Computed values

When Ti at the coincidence interface of Cu(111) with Ta-terminated rock-salt TaN(111) (one solute atom per 0.72 nm², matched at 13:9 surface cells, rotated by 13.9°, TaN strained by -2.3% and -2.3%) is calculated with RPBE (remark: not checked against measurements; an idealized interface, with no sites tried inside the TaN; the partner has distorted), the solute segregation energy to the lowest-energy site from a substitutional site in bulk Cu (negative if bound) is -0.44 eV.
We ran RPBE at r2SCAN's lattice on Si on Sb's site next to Te on Sb's site in zinc-blende GaSb (F-43m) (charge 0, Cs symmetry, local vibrational mode: the 2nd highest of 3) and found that its ω$_{harm}$ (64-site cell, 1 k-point) is 367 cm^-1.
We ran HSE06 on r2SCAN+rVV10 geometries on the zinc blende polymorph of Al$_{0.67}$Sc$_{0.33}$N with an anion-site As fraction of 4.17% (relaxed lattice parameters and positions (zero stress), one Al$_{32}$Sc$_{16}$N$_{46}$As$_2$ SQS, no configurational averaging) (remark: not checked against measurements) and found that its valence-band maximum relative to that of the wurtzite phase, aligned at the anions is -0.23 eV and its conduction band edge position relative to the wurtzite conduction band edge, aligned at the anions is -0.50 eV.
We ran DFT-HSE06 on S on C's site next to interstitial H in C (Fd-3m) (in its lowest form at each charge) and found that its minimum principal component of the elastic dipole tensor, charge state +1, Fermi level at the valence band maximum (positive for expansion) is 19.4 eV, its intermediate principal value of the elastic dipole tensor (positive = expansive) for charge state +1, Fermi level at the VBM is 33.5 eV and its largest principal elastic dipole component, q = +1, Fermi level referenced to and set at the VBM (positive sign for lattice dilation) is 33.5 eV.
We ran transition-state theory on RPBE on an individual silver atom adsorbed on the (111) surface of nickel under an equibiaxial compressive strain of 1.5% (remark: not checked against measurements; only a scale, as the barrier is under 3 kT) and found that its k$_{hop}$ per path along the easiest direction (T = 25 °C) is 2.3e+11 s⁻¹, its k$_{hop}$ per path along the easiest direction (T = 100 °C) is 3.1e+11 s⁻¹, its k$_{hop}$ per path along the easiest direction (T = 250 °C) is 4.3e+11 s⁻¹ and its k$_{hop}$ per path along the easiest direction (T = 400 °C) is 5.2e+11 s⁻¹.
When Mo$_2$C (Pbcn) (ζ-Fe$_2$N-type (a < c < b), shear on the (100) plane in the [001] direction, all other stress components relaxed) is calculated with DFT-r2SCAN, the minimum acoustic wave modulus ρv_min² (15.8% shear strain) is 14.8 GPa.
When the water-solvated [Sr(C$_2$H$_3$O$_2$)(OH)(H$_2$O)$_6$] complex (distorted capped square antiprismatic, singlet, ligand bound by 2 carboxyl O; ligand, in any protonation state: acetate) is calculated with B3LYP-D4/C-PCM with no outer waters, the internuclear distance between the most positively charged H and the O bonded to it is 0.970 Å, the ZPE is 539.6 kJ/mol and the CN(Sr) is 9.
We ran DFT-r2SCAN on N segregated at the Σ5 (310)[001] symmetric tilt grain boundary in fcc Au (best interstitial site found, one segregated atom per 0.54 nm² of boundary plane) (remark: this method missed its lab check) and found that its segregation energy with respect to the interstitial solute in bulk Au (negative if bound) is -0.71 eV.
When an ordered monolayer of the phosphonic acid C18H39O3P (R-PO(OH)2 → RPO3H* + ½ H2, R = octadecyl) on clean cobalt (0001) surface is calculated with optB88-vdW on rev-vdW-DF2 geometries (remark: not checked against measurements; a small difference, which magnifies errors), the differential reaction energy per molecule from 3.17 to 3.81 molecules/nm² (negative = favorable) is -3.5 eV and the differential reaction energy per molecule from 3.81 to 4.76 molecules/nm² (negative = favorable) is -4.3 eV.
When an O atom (neighbours Ga at 1.86 Å (which has 4 O), Ga at 2.01 Å (5 O), Zn at 2.07 Å (4 O), Zn at 2.37 Å (4 O)) in amorphous Ga-Zn-O with Ga:Zn = 1:2 (defect-free, melt-quenched sample 3, broadened by 1 eV, energy scale aligned to the experimental peak of ZnO) is calculated with LAK with a full core hole on r2SCAN geometries (remark: such values missed their lab check; a learned potential made the glass), the O K-edge absorption threshold (taken at a cross-section of 0.25 Mb) is 532.07 eV, the center of gravity of the O K-edge absorption from 528 to 548 eV is 538.53 eV, the energy of the 1st of 2 peaks in the oxygen K-edge X-ray absorption spectrum is 536.7 eV and the O K-edge photoabsorption peak location (no. 2 of 2) is 541.2 eV.
When the aqueous equilibrium [MoO(OH)3(H2O)] + HSO4⁻ + H⁺ ⇌ [MoO(SO4)(OH)(H2O)3] (ligand, in any protonation state: sulfate) is calculated with PBE0-D3(BJ)/SMD//B3LYP-D4 with 12 explicit outer waters (remark: not checked against measurements, and ωB97M-V/SMD's mean absolute error on binding constants is 2.5 log units), the log K$_{eq}$ at 25 °C is 3.8.
When the band of the antisymmetric Si-N stretch of N bonded to two C and Si (mixed with the symmetric N-C stretch of CH3 bonded to N; one mode per cell) at the reacting site after the step O-SiMe3* + SiH(NMe2)3 → O-SiH(NMe2)2* + SiMe3(NMe2) (earlier: SiMe3(NMe2) binds at O-H and loses NMe2 as HNMe2) on alpha-cristobalite SiO$_2$ (101) surface carrying 4.9 × 10¹⁴ single silanols/cm² (simulation cell of 1.6 nm²) is calculated with rev-vdW-DF2 (remark: not checked against measurements; the product may have lower forms; less sure, as it couples to atoms that were held), the integrated IR absorption intensity per cell, polarised along the surface normal is 0.6 km/mol.
When a Ga atom (neighbours O at 1.81, 1.82 and 1.83 Å; H at 1.65 Å; nearest metal Zn at 2.89 Å; 1.65 Å from the defect) at an O vacancy holding two H (charge 0; as two H on metals; the missing O was bonded to 1 Ga and 3 Zn; nearest metals Ga at 1.8 Å, Zn at 2.0 Å, Zn at 2.7 Å, Zn at 2.8 Å and Zn at 3.1 Å) in amorphous Ga-Zn oxide (Ga:Zn = 1:5) is calculated with LAK ΔSCF on r2SCAN geometries (remark: not checked against measurements; a learned potential made the glass), the Ga 2p core-level shift (CLS) from the mean Ga binding energy in the pristine film is -0.13 eV.
We ran r2SCAN with half a core hole on an O atom (neighbours Zn at 1.82 Å (which has 3 O), In at 2.10 Å (5 O), In at 2.23 Å (5 O); 3.91 Å from the defect) at an O vacancy (charge 0; the missing O was bonded to 3 In and 1 Ga; nearest metals In at 2.0 Å, Ga at 2.0 Å, In at 2.2 Å, In at 2.5 Å and Zn at 3.5 Å) in amorphous InGaZnO4 of low density (4.75 g/cm³) (1 eV broadening, energy scale calibrated to ZnO's measured peak) (remark: such values missed their lab check; a learned potential made the glass) and found that its O K-edge absorption threshold (taken at a cross-section of 0.25 Mb) is 530.39 eV, its center of gravity of the O K-edge absorption from 528 to 548 eV is 538.60 eV, its energy of the 1st of 5 peaks in the oxygen K-edge X-ray absorption spectrum is 533.3 eV, its O K-edge photoabsorption peak location (no. 2 of 5) is 536.5 eV, its O K-edge absorption peak energy (3rd of 5 peaks) is 538.3 eV and its photon energy of the 4th of 5 absorption maxima at the oxygen K edge is 542.4 eV.
We ran ωB97X-D3(BJ) on gaseous Mn(SiH3)(CO)5 (name: pentacarbonyl(silyl)manganese) and found that its Hirshfeld partial charge on manganese is -0.09 e, its total charge of the silyl moiety in the Hirshfeld scheme is -0.09 e, its minimum Hirshfeld fragment charge of one carbonyl ligand is 0.01 e and its highest sum of the C and O Hirshfeld charges within one carbonyl ligand is 0.04 e.
When the reaction Si2H6* → 2 SiH3* on Co/Si-terminated CoSi(100) precovered with 2.6 acac per nm² (1.56 nm² cell, acac: acetylacetonate) is calculated with harmonic transition-state theory on rev-vdW-DF2 (remark: this method missed its lab check on clean surfaces' barriers; the barrier may be too high, as the path starts above the reactants' lowest state), the log10 of the reverse rate coefficient in s⁻¹ per surface site at 300 °C, for unit coverages of the reacting species is 0.5 and the log10(s$_r$) at 300 °C, with s$_r$ the reactive sticking coefficient without blocking by the layer is -11.2.
When the gas-phase dissociative electron attachment e⁻ + BMe2(SiMe3) → BMe(SiMe3) + CH3⁻ is calculated with CCSD(T)//ωB97X-D3(BJ) (remark: not checked against measurements), the thermodynamic threshold energy at 0 K is 4.16 eV.
We ran B2GP-PLYP-D3(BJ)//ωB97X-D3(BJ) on the gas-phase ion-pair formation e⁻ + SeH(NHtBu) → Se(NHtBu)⁺ + H⁻ + e⁻ (remark: not checked against measurements) and found that its thermodynamic threshold energy at 0 K is 9.77 eV.
We ran BEEF-vdW on rev-vdW-DF2 geometries on an ordered monolayer of the phosphonic acid C12H27O3P (R-PO(OH)2 → RPO3H* + ½ H2, R = dodecyl) on bare Pt(111) (5 molecules per nm², 1 per cell) (remark: not checked against measurements) and found that its bare-substrate work function is 5.92 eV.
When antipolar orthorhombic Pbca Hf$_{0.5}$Zr$_{0.5}$O$_2$ with a lanthanum cation fraction of 12.5% and a compensating oxygen-vacancy concentration of 3.12% of O sites (in-plane lattice fixed to the polar phase's (001) plane at +2% biaxial strain, most stable orientation of this phase, one Hf$_{14}$Zr$_{14}$La$_4$O$_{62}$ special quasirandom structure) is calculated with r2SCAN+rVV10 (remark: not checked against measurements; the polar phase is strongly distorted), the energy relative to the polar o-phase (Pca2_1) film is -11.6 meV per formula unit.
We ran optB88-vdW//rev-vdW-DF2 on the reaction CH3CH(CH3)O* → CH3CHCH3* + O* on Si/Ti-terminated C54-TiSi2(131) (axes a < b < c) (remark: the same calculation in rev-vdW-DF2 missed its lab check) and found that its E$_a$ from the adsorbed reactant is 1.03 eV.
We ran DFT-HSE06 on a nearest-neighbor Na$_{\mathrm{Zn}}$–Ag$_{\mathrm{Zn}}$ pair in cubic ZnS (charge-state-specific ground-state geometry) (remark: not checked against measurements) and found that its hydrostatic strain-induced shift in formation energy for charge state q = 0 at ΔV/V = -1.5% is 152 meV, its hydrostatic strain-induced shift in formation energy for charge state q = 0 at ΔV/V = +1.5% is -160 meV, its formation energy shift for q = 0 under -2% in-plane biaxial strain on (001), energetically preferred orientation is -20 meV, its formation energy shift for q = 0 under +2% in-plane biaxial strain on (001), energetically preferred orientation is -270 meV, its change in defect formation energy at -1% strain under uniaxial stress along [110] for charge state 0, most favorable orientation is -44 meV and its change in defect formation energy at +1% strain under uniaxial stress along [110] for charge state 0, most favorable orientation is -83 meV.
We ran HSEsol on a nearest-neighbor Mg$_{\mathrm{Al}}$–Mg$_{\mathrm{Al}}$ pair in theta-Al$_2$O$_3$ (charge-state-specific ground-state geometry) (remark: the supercell may bias an open shell's anisotropy; not checked against measurements) and found that its minimum principal component of the elastic dipole tensor, charge state +1, Fermi level at the valence band maximum (positive for expansion) is 7.5 eV, its intermediate principal value of the elastic dipole tensor (positive = expansive) for charge state +1, Fermi level at the VBM is 19.4 eV and its largest principal elastic dipole component, q = +1, Fermi level referenced to and set at the VBM (positive sign for lattice dilation) is 21.9 eV.
We ran LAK on r2SCAN geometries on a Zn atom (bonded to 4 O; 3.97 Å from the defect) at an O vacancy (charge 0; the missing O was bonded to 1 Ga and 2 Zn; nearest metals Ga at 1.5 Å, Zn at 1.6 Å, Zn at 1.7 Å, Zn at 3.5 Å and Zn at 3.6 Å) in amorphous Ga-Zn-O with Ga:Zn = 1:1 (remark: such values missed their lab check; a learned potential made the glass) and found that its C_Q (e²qQ/h) of ⁶⁷Zn is -16.6 MHz.